Relaxed structures from a DFT study of Mn on Al's site at the Al core of the perfect 60° dislocation in AlAs (F-43m)

They can include metastable forms and reference structures, such as a clean host or a free molecule. Learned potentials proposed many of the starting structures, and made any amorphous part.

The defect in the dipole's cell (Al287As288Mn, charge -1, net moment 5 μB), relaxed in r2SCAN:
576
Lattice="18.933 -19.7561 -0.9002 22.6942 19.7561 0.4501 0 0 16.0645" pbc="T T T"
As 23.005 -3.703 -0.031
Al 18.329 -2.874 -0.032
Al 25.32 -2.877 0.001
As 20.883 -6.992 0.146
Al 23.193 -6.165 0.121
As 16.088 -3.746 0.066
As 30.405 -3.428 0.13
As 20.663 -16.873 0.213
Al 23.038 -16.035 0.208
As 23.206 -13.566 0.23
Al 25.567 -12.765 0.24
As 25.626 -10.273 0.213
Al 20.941 -9.454 0.213
Al 27.969 -9.418 0.248
As 27.984 -6.901 0.184
Al 16.268 -6.19 0.218
Al 30.329 -5.953 0.231
Al 16.128 -16.058 0.273
As 16.288 -13.601 0.331
Al 18.592 -12.75 0.265
As 18.634 -10.292 0.264
Al 14.071 -9.489 0.39
As 14.01 -7.062 0.397
Al 11.624 -3.009 0.426
Al 32.881 -2.789 0.428
As 11.117 -0.629 0.355
As 11.783 -10.305 0.517
Al 9.463 -6.376 0.627
As 40.476 -0.437 0.614
As 7.142 -7.06 0.735
As 33.561 -0.377 0.707
Al 35.949 0.425 0.651
As 9.451 -3.993 0.756
As 36.517 2.847 0.787
Al 5.166 -2.84 0.89
Al 34.489 7.038 0.905
Al 32.187 3.943 0.954
As 32.172 6.345 1.008
As 5.745 -0.425 1.085
Al 8.186 0.343 1.083
Al 1.217 0.447 1.056
As 8.854 2.761 1.132
As 29.93 3.117 1.064
Al 29.846 10.284 1.112
Al 11.359 3.469 1.246
As 11.332 6.016 1.228
Al 27.58 7.084 1.178
As 13.676 9.456 1.241
As 27.543 9.507 1.204
As 25.325 6.195 1.297
Al 13.665 6.938 1.295
As 20.684 9.448 1.329
Al 16.023 10.279 1.308
Al 22.99 10.293 1.3
As 16.094 12.764 1.312
As 23.05 12.752 1.333
Al 25.355 13.611 1.291
As 16.249 2.843 1.421
Al 18.56 3.686 1.45
Al 25.454 3.749 1.356
As 18.413 6.153 1.365
Al 20.722 6.985 1.355
Al 18.451 13.569 1.352
As 18.662 16.033 1.414
As 25.539 16.066 1.374
Al 21.034 16.884 1.419
As 14.412 -0.525 1.523
As 23.214 2.859 1.452
Al 16.657 0.391 1.624
As 21.355 -0.438 1.707
As 28.204 -0.348 1.679
Al 23.623 0.418 1.688
As 19.513 -3.713 1.999
As 26.577 -3.639 2.021
Al 21.795 -2.88 1.957
Al 30.193 0.9 1.997
As 24.401 -6.983 2.141
Al 19.705 -6.169 2.146
Al 14.915 -2.913 2.055
Al 19.546 -16.037 2.228
Al 22.052 -12.742 2.239
As 22.106 -10.276 2.222
Al 24.436 -9.453 2.212
As 17.423 -7.013 2.226
Al 26.718 -6.093 2.158
Mn 28.999 -2.771 2.151
As 17.215 -16.906 2.268
As 19.723 -13.577 2.266
As 29.128 -10.315 2.27
Al 17.491 -9.463 2.278
As 31.487 -6.882 2.275
Al 15.188 -12.747 2.352
As 15.204 -10.307 2.384
Al 12.864 -6.266 2.421
Al 33.866 -6.131 2.415
As 12.738 -3.847 2.415
Al 10.632 -9.536 2.546
As 34.035 -3.652 2.464
Al 36.461 -2.874 2.524
As 10.605 -7.133 2.61
As 37.021 -0.446 2.644
Al 39.393 0.419 2.63
Al 6.053 -6.214 2.766
Al 8.447 -3.104 2.801
Al 32.611 0.674 2.752
Al 35.507 3.771 2.814
As 6.134 -3.78 2.875
As 33.216 3.044 2.933
As 35.589 6.201 2.894
Al 31.03 7.105 3.037
As 9.013 -0.731 3.107
As 2.296 -0.407 3.059
Al 4.676 0.445 3.09
As 5.242 2.875 3.113
Al 7.677 3.635 3.137
Al 28.771 3.902 3.098
As 30.998 9.514 3.099
As 7.789 6.127 3.154
As 28.739 6.314 3.166
Al 10.163 6.915 3.217
Al 12.513 10.349 3.229
Al 26.413 10.318 3.228
As 12.663 2.734 3.284
As 14.886 6.13 3.323
Al 24.173 7.014 3.311
As 17.196 9.446 3.323
As 24.127 9.465 3.3
Al 19.525 10.272 3.338
As 26.444 12.756 3.283
Al 21.925 13.582 3.35
Al 13.129 0.269 3.431
As 26.596 2.921 3.37
Al 14.991 3.644 3.392
Al 22.049 3.703 3.449
As 21.891 6.161 3.367
Al 17.217 6.969 3.361
As 19.597 12.739 3.357
As 22.135 16.041 3.418
Al 24.471 16.918 3.396
As 19.767 2.86 3.48
Al 27.042 0.5 3.647
As 17.882 -0.44 3.677
As 24.816 -0.434 3.737
Al 20.154 0.411 3.678
As 23.004 -3.704 4.004
Al 18.329 -2.873 3.986
Al 25.32 -2.881 3.97
Al 23.193 -6.167 4.13
As 16.088 -3.747 4.084
As 20.663 -16.873 4.229
Al 23.038 -16.035 4.224
As 23.206 -13.566 4.246
As 25.627 -10.273 4.227
Al 20.941 -9.454 4.228
As 20.883 -6.992 4.163
As 27.987 -6.9 4.183
Al 16.267 -6.19 4.234
As 30.451 -3.46 4.221
Al 16.129 -16.058 4.288
As 16.288 -13.601 4.347
Al 18.592 -12.75 4.281
Al 25.567 -12.765 4.256
As 18.634 -10.292 4.281
Al 27.97 -9.418 4.259
Al 30.344 -5.978 4.279
Al 14.07 -9.49 4.406
As 14.01 -7.063 4.413
Al 11.624 -3.009 4.442
As 11.117 -0.629 4.372
As 11.782 -10.307 4.533
Al 32.904 -2.799 4.498
Al 9.462 -6.376 4.643
As 40.475 -0.436 4.63
As 33.571 -0.378 4.716
Al 35.955 0.424 4.662
As 7.142 -7.061 4.751
As 9.451 -3.993 4.772
As 36.517 2.847 4.803
Al 5.166 -2.84 4.906
Al 34.487 7.036 4.92
Al 32.183 3.939 4.965
As 32.169 6.341 5.023
As 5.744 -0.425 5.101
Al 8.185 0.343 5.099
Al 1.216 0.448 5.072
As 8.854 2.761 5.148
As 29.919 3.117 5.083
Al 29.845 10.283 5.127
As 11.332 6.016 5.242
Al 27.581 7.081 5.192
As 27.543 9.504 5.219
Al 11.358 3.469 5.261
As 25.325 6.195 5.316
Al 13.665 6.938 5.31
As 20.684 9.449 5.345
As 13.676 9.456 5.255
Al 16.022 10.279 5.324
Al 22.99 10.293 5.317
As 16.094 12.764 5.328
As 23.049 12.752 5.349
Al 25.355 13.612 5.306
As 16.249 2.844 5.437
Al 25.455 3.749 5.373
As 18.412 6.153 5.381
Al 20.722 6.985 5.372
Al 18.451 13.569 5.369
As 18.66 16.034 5.428
As 25.538 16.066 5.39
Al 21.032 16.884 5.434
As 14.413 -0.525 5.539
As 23.215 2.86 5.47
Al 18.56 3.686 5.466
Al 16.657 0.391 5.64
As 21.356 -0.437 5.726
As 28.265 -0.385 5.709
Al 23.624 0.419 5.702
As 19.511 -3.713 6.02
As 26.636 -3.649 6.034
Al 21.791 -2.878 5.978
Al 30.249 0.904 5.987
Al 14.916 -2.913 6.072
Al 29.009 -2.787 6.091
Al 19.548 -16.035 6.244
As 22.11 -10.271 6.238
Al 24.442 -9.448 6.225
As 17.424 -7.013 6.243
As 24.409 -6.971 6.154
Al 19.706 -6.168 6.163
Al 26.742 -6.127 6.169
As 17.217 -16.904 6.283
As 19.726 -13.575 6.282
Al 22.055 -12.739 6.255
As 29.127 -10.319 6.284
Al 17.492 -9.462 6.294
As 31.499 -6.911 6.305
Al 15.19 -12.745 6.368
As 15.205 -10.306 6.4
Al 12.864 -6.266 6.438
Al 33.876 -6.144 6.439
As 12.738 -3.848 6.431
As 34.068 -3.665 6.502
Al 10.632 -9.537 6.562
As 10.605 -7.134 6.626
Al 36.485 -2.874 6.551
Al 39.396 0.42 6.647
As 37.025 -0.444 6.66
Al 6.053 -6.215 6.781
Al 8.446 -3.104 6.817
Al 32.648 0.685 6.758
Al 35.512 3.777 6.829
As 6.134 -3.781 6.89
As 33.22 3.057 6.948
As 35.59 6.206 6.909
As 9.011 -0.731 7.122
As 2.295 -0.407 7.075
Al 4.675 0.444 7.106
As 5.241 2.875 7.13
Al 28.774 3.903 7.12
Al 31.03 7.104 7.053
As 30.997 9.513 7.115
Al 7.676 3.633 7.153
As 7.788 6.125 7.17
As 28.738 6.314 7.184
Al 10.162 6.911 7.232
Al 26.413 10.317 7.243
As 12.662 2.734 7.3
As 14.885 6.13 7.338
Al 24.173 7.013 7.328
As 17.196 9.445 7.339
As 24.127 9.464 7.317
Al 12.518 10.327 7.254
As 26.444 12.755 7.298
Al 13.129 0.269 7.447
As 26.608 2.9 7.377
Al 14.99 3.644 7.407
As 21.891 6.16 7.383
Al 17.216 6.968 7.377
Al 19.525 10.271 7.354
As 19.597 12.738 7.373
Al 21.925 13.583 7.366
As 22.134 16.042 7.433
Al 24.471 16.918 7.412
As 19.767 2.86 7.496
Al 22.048 3.702 7.465
As 17.883 -0.44 7.693
Al 20.154 0.412 7.695
Al 27.059 0.481 7.679
As 24.827 -0.436 7.751
As 23.03 -3.703 8.01
Al 18.329 -2.873 8.005
Al 25.348 -2.871 8.002
Al 23.199 -6.167 8.147
As 16.087 -3.746 8.101
As 20.663 -16.873 8.245
Al 23.037 -16.035 8.24
As 25.624 -10.275 8.244
Al 20.944 -9.452 8.244
As 20.887 -6.989 8.178
As 27.979 -6.917 8.206
As 30.366 -3.431 8.197
Al 16.131 -16.056 8.304
As 23.205 -13.566 8.262
Al 25.566 -12.768 8.271
Al 18.594 -12.748 8.297
As 18.637 -10.289 8.297
Al 27.969 -9.435 8.277
Al 16.268 -6.189 8.251
Al 30.322 -5.996 8.274
As 16.289 -13.599 8.363
Al 14.07 -9.49 8.422
As 14.01 -7.062 8.429
As 11.116 -0.629 8.385
As 11.782 -10.306 8.549
Al 11.623 -3.009 8.457
Al 32.903 -2.774 8.485
As 40.477 -0.436 8.647
Al 9.462 -6.377 8.659
As 33.571 -0.367 8.735
Al 35.963 0.428 8.679
As 7.142 -7.061 8.767
As 9.45 -3.993 8.787
As 36.519 2.851 8.818
Al 5.167 -2.84 8.922
Al 34.488 7.037 8.937
Al 32.185 3.942 8.984
As 32.169 6.343 9.04
As 5.743 -0.425 9.117
Al 8.184 0.343 9.115
Al 1.217 0.448 9.088
As 29.921 3.119 9.103
Al 29.845 10.283 9.143
As 8.853 2.76 9.164
Al 27.58 7.081 9.209
As 27.543 9.504 9.235
Al 11.358 3.467 9.277
As 11.331 6.013 9.259
As 25.328 6.185 9.328
Al 13.666 6.931 9.329
As 13.68 9.447 9.278
Al 16.026 10.272 9.343
Al 22.99 10.294 9.332
Al 25.356 13.612 9.322
Al 25.462 3.736 9.385
As 18.412 6.152 9.396
Al 20.721 6.984 9.387
As 20.684 9.448 9.36
As 16.1 12.757 9.35
As 23.05 12.753 9.364
Al 18.456 13.566 9.387
As 25.539 16.066 9.405
As 16.248 2.843 9.453
As 23.218 2.856 9.484
Al 18.558 3.686 9.481
As 18.671 16.031 9.452
Al 21.04 16.884 9.454
As 14.411 -0.525 9.554
As 21.362 -0.439 9.739
As 28.264 -0.372 9.748
Al 16.656 0.391 9.655
Al 23.63 0.417 9.723
As 19.522 -3.711 10.032
Al 21.807 -2.878 9.991
Al 30.25 0.915 10.027
As 26.626 -3.652 10.066
Al 14.913 -2.913 10.088
Al 28.977 -2.769 10.128
Al 24.442 -9.45 10.244
As 24.408 -6.973 10.173
Al 19.709 -6.167 10.179
Al 26.739 -6.132 10.195
As 17.217 -16.903 10.3
Al 19.549 -16.035 10.261
As 19.726 -13.574 10.298
Al 22.055 -12.739 10.271
As 22.11 -10.27 10.254
As 29.127 -10.321 10.304
Al 17.494 -9.461 10.31
As 17.426 -7.011 10.258
As 31.489 -6.892 10.312
Al 15.191 -12.744 10.384
As 15.207 -10.304 10.416
Al 33.871 -6.14 10.449
As 12.736 -3.848 10.447
Al 12.864 -6.266 10.454
As 34.042 -3.658 10.502
Al 10.632 -9.536 10.578
As 10.604 -7.133 10.642
Al 36.475 -2.872 10.56
As 37.023 -0.444 10.678
Al 39.397 0.421 10.663
Al 6.053 -6.214 10.798
Al 8.447 -3.104 10.833
Al 32.651 0.69 10.785
Al 35.515 3.779 10.846
As 6.134 -3.78 10.907
As 35.592 6.207 10.926
As 33.223 3.06 10.966
As 9.012 -0.731 11.138
As 2.296 -0.407 11.092
Al 4.676 0.445 11.122
As 5.241 2.875 11.146
Al 28.773 3.906 11.14
Al 31.03 7.105 11.07
As 30.997 9.514 11.131
Al 7.676 3.633 11.169
As 7.788 6.125 11.186
As 28.738 6.316 11.2
Al 10.163 6.909 11.25
As 12.662 2.733 11.316
Al 24.173 7.013 11.338
As 24.127 9.464 11.33
Al 12.514 10.333 11.265
Al 26.413 10.318 11.259
As 26.444 12.756 11.314
As 26.607 2.903 11.397
Al 14.991 3.641 11.425
As 14.887 6.126 11.356
As 21.891 6.159 11.397
Al 17.218 6.965 11.394
As 17.199 9.442 11.357
Al 19.528 10.269 11.371
As 19.602 12.736 11.39
Al 21.928 13.582 11.383
Al 24.476 16.918 11.429
Al 13.129 0.268 11.463
As 19.766 2.859 11.51
Al 22.048 3.701 11.48
As 22.142 16.041 11.45
As 17.881 -0.44 11.706
Al 20.153 0.411 11.708
Al 27.055 0.486 11.722
As 24.825 -0.435 11.773
As 23.029 -3.703 12.03
Al 18.328 -2.873 12.015
Al 25.346 -2.869 12.042
As 16.087 -3.746 12.113
As 20.887 -6.989 12.195
As 27.978 -6.915 12.228
Al 23.199 -6.167 12.169
As 30.36 -3.424 12.198
As 20.663 -16.873 12.261
Al 16.132 -16.056 12.321
Al 23.037 -16.035 12.256
As 23.205 -13.566 12.279
Al 25.566 -12.767 12.288
Al 18.594 -12.748 12.314
As 18.637 -10.289 12.313
As 25.624 -10.275 12.262
Al 20.944 -9.452 12.261
Al 27.969 -9.434 12.296
Al 16.268 -6.189 12.266
Al 30.32 -5.991 12.293
As 16.29 -13.599 12.379
Al 14.07 -9.49 12.438
As 14.01 -7.062 12.445
As 11.116 -0.63 12.402
Al 11.623 -3.009 12.474
Al 32.901 -2.772 12.504
As 11.782 -10.306 12.565
Al 9.462 -6.376 12.675
As 40.476 -0.436 12.664
Al 35.962 0.428 12.698
As 7.142 -7.06 12.783
As 9.45 -3.992 12.804
As 33.571 -0.367 12.756
As 36.52 2.85 12.835
Al 5.167 -2.84 12.939
Al 32.184 3.942 13.003
Al 34.488 7.038 12.954
As 5.744 -0.425 13.134
Al 8.185 0.342 13.131
Al 1.217 0.448 13.105
As 29.921 3.119 13.12
As 32.17 6.344 13.057
As 8.853 2.76 13.18
Al 27.58 7.084 13.225
Al 29.845 10.284 13.16
Al 11.358 3.467 13.294
As 11.331 6.014 13.277
As 25.324 6.195 13.341
Al 13.666 6.933 13.343
As 13.679 9.45 13.288
As 27.543 9.507 13.251
Al 22.991 10.292 13.348
Al 25.356 13.611 13.339
Al 25.452 3.75 13.397
As 18.413 6.151 13.413
Al 20.722 6.983 13.403
As 20.685 9.447 13.378
Al 16.025 10.274 13.356
As 16.098 12.759 13.36
As 23.051 12.751 13.381
Al 18.455 13.567 13.4
As 25.54 16.065 13.423
As 16.249 2.842 13.47
As 23.213 2.858 13.498
Al 18.56 3.684 13.498
As 18.67 16.032 13.458
Al 21.04 16.884 13.465
As 14.412 -0.525 13.57
Al 16.657 0.39 13.672
Al 23.62 0.417 13.742
As 21.353 -0.438 13.752
As 28.257 -0.371 13.779
As 19.51 -3.714 14.044
Al 21.791 -2.879 14.003
As 26.633 -3.644 14.094
Al 14.915 -2.913 14.103
Al 30.239 0.917 14.056
As 24.409 -6.97 14.192
Al 19.706 -6.168 14.195
Al 26.74 -6.123 14.22
Al 29.001 -2.773 14.168
As 17.216 -16.904 14.317
Al 19.548 -16.035 14.277
As 19.726 -13.574 14.315
Al 22.055 -12.738 14.288
As 22.11 -10.27 14.271
As 29.127 -10.318 14.322
Al 17.492 -9.462 14.326
Al 24.442 -9.447 14.262
As 17.424 -7.013 14.274
As 31.491 -6.898 14.323
Al 15.191 -12.744 14.401
As 15.206 -10.305 14.432
Al 12.864 -6.265 14.47
Al 33.871 -6.138 14.461
As 12.738 -3.847 14.463
As 34.062 -3.659 14.507
Al 10.633 -9.535 14.594
Al 36.481 -2.874 14.569
As 10.605 -7.133 14.658
As 37.022 -0.444 14.697
Al 39.394 0.42 14.681
Al 6.054 -6.214 14.814
Al 32.643 0.689 14.805
As 6.135 -3.78 14.924
Al 8.447 -3.104 14.85
Al 35.515 3.778 14.863
As 35.591 6.206 14.942
As 33.224 3.059 14.982
As 2.295 -0.408 15.108
Al 4.676 0.444 15.138
Al 31.031 7.107 15.087
As 30.998 9.515 15.147
As 9.013 -0.731 15.155
As 5.242 2.875 15.162
Al 7.676 3.633 15.185
Al 28.773 3.91 15.157
As 7.788 6.125 15.202
As 28.738 6.32 15.216
As 12.663 2.734 15.333
Al 10.162 6.912 15.267
As 24.128 9.464 15.348
Al 12.515 10.336 15.276
Al 26.413 10.318 15.276
As 26.444 12.756 15.331
As 26.595 2.93 15.404
Al 14.991 3.644 15.441
As 14.886 6.13 15.372
As 21.891 6.16 15.415
Al 17.217 6.968 15.41
Al 24.173 7.013 15.357
As 17.197 9.445 15.372
Al 19.526 10.271 15.386
As 19.598 12.738 15.406
Al 21.926 13.582 15.398
Al 24.472 16.918 15.445
Al 13.129 0.268 15.479
As 19.767 2.859 15.527
Al 22.049 3.702 15.497
As 22.135 16.041 15.466
As 17.881 -0.441 15.724
Al 20.153 0.41 15.726
Al 27.032 0.523 15.739
As 24.812 -0.434 15.779
